* Y16FeSe15S16 (P1, no. 1): HSE06 theoretical VBM–CBM gap 0.00 eV
* ScSbS3 (P2_1/m, no. 11): DD-RSH-CAM with spin-orbit coupling theoretical VBM–CBM gap 1.50 eV